First-principles data

IrAgCu3 in Cm by vdW-DF-cx -> electronic DOS in a window of about ±0.4 eV centered on the Fermi energy 0.546 states/eV per atom
monoclinic Y10PN in P2/m, no. 10, biaxially strained by +3% in the (001) plane by r2SCAN+SOC -> electronic DOS in a window of about ±0.4 eV centered on the Fermi energy 1.282 states/eV per atom, E(ε) − E(0) 19.01 meV atom⁻¹, direction-averaged in-plane stress σip (positive for tension) 3.154 GPa
orthorhombic Ta2NbMn3Co3Ga3 in Imm2, no. 44 by SG4 -> electronic DOS in a window of about ±0.4 eV centered on the Fermi energy 0.523 states/eV per atom, energy of mixing ΔE_mix (reference states: TaMnCoGa and NbMnCoGa, both in space group F-43m) -0.195 meV atom⁻¹
orthorhombic ZrTiNbPd in Cmm2, no. 35 by optB86b-vdW -> electronic DOS in a window of about ±0.4 eV centered on the Fermi energy 0.987 states/eV per atom
Nb3Ir in Pm-3n by LDA -> electronic DOS in a window of about ±0.4 eV centered on the Fermi energy 0.765 states/eV per atom
La3ZnCd in Cmcm by HSE06 -> electronic DOS in a window of about ±0.4 eV centered on the Fermi energy 0.892 states/eV per atom, Voigt–Reuss–Hill shear modulus 21.69 GPa, modulus of elasticity (Hill average) 54.29 GPa, highest phonon frequency at q = 0 for the cell used in the calculation 135.2 1/cm, energy of mixing ΔE_mix (reference states: La3Zn2 and La3Cd2, both in space group I4/mmm) 14.04 meV atom⁻¹, Poisson's ratio νH in the Hill approximation 0.252
CrMo2Fe6Si3 in Immm by PBEsol -> electronic DOS in a window of about ±0.4 eV centered on the Fermi energy 0.912 states/eV per atom, spin polarization near the Fermi level 68.25 %, highest phonon frequency at q = 0 for the cell used in the calculation 382.0 1/cm, maximum spin magnetic moment on a single atom 1.506 μB
orthorhombic TaW2MoSi8 in Cmmm, no. 65 by MS0 -> electronic DOS in a window of about ±0.4 eV centered on the Fermi energy 0.198 states/eV per atom
monoclinic RuPt5Al6 in C2/m, no. 12 by SG4 -> electronic DOS in a window of about ±0.4 eV centered on the Fermi energy 0.346 states/eV per atom
monoclinic NiB (nickel monoboride) in C2/m, no. 12 by LDA -> electronic DOS in a window of about ±0.4 eV centered on the Fermi energy 0.318 states/eV per atom
tetragonal ScRh2Ge2 in I4/mmm, no. 139 by r2SCAN -> electronic DOS in a window of about ±0.4 eV centered on the Fermi energy 0.463 states/eV per atom
Hf4Ti4BiAsSb2 in Amm2 by optB88-vdW -> electronic DOS in a window of about ±0.4 eV centered on the Fermi energy 0.694 states/eV per atom
tetragonal ordered W0.5Mo0.5Si2 in P4/mmm, no. 123 by r2SCAN -> electronic DOS in a window of about ±0.4 eV centered on the Fermi energy 0.099 states/eV per atom, highest phonon frequency at q = 0 for the cell used in the calculation 445.5 1/cm
orthorhombic CrAu5 in Cmmm, no. 65, (001) plane strained biaxially by -2.25%, remaining dimensions unchanged by PBEsol -> electronic DOS in a window of about ±0.4 eV centered on the Fermi energy 0.411 states/eV per atom, highest phonon frequency at q = 0 for the cell used in the calculation 213.5 1/cm, maximum spin magnetic moment on a single atom 3.589 μB, E(ε) − E(0) 19.12 meV atom⁻¹, direction-averaged in-plane stress σip (positive for tension) -8.820 GPa
monoclinic CoNiTe4 in P21/c, no. 14 by r2SCAN -> electronic DOS in a window of about ±0.4 eV centered on the Fermi energy 0.625 states/eV per atom, energy of mixing ΔE_mix (reference states: NiTe2 and CoTe2, both in space group Pa-3) -3.822 meV atom⁻¹
monoclinic SnPbSi2CGe3 in Cm, no. 8 by r2SCAN -> electronic DOS in a window of about ±0.4 eV centered on the Fermi energy 0.108 states/eV per atom, highest phonon frequency at q = 0 for the cell used in the calculation 665.0 1/cm, energy of mixing ΔE_mix (reference states: Sn2Si2CGe3 and Pb2Si2CGe3, both in space group Cm) 18.72 meV atom⁻¹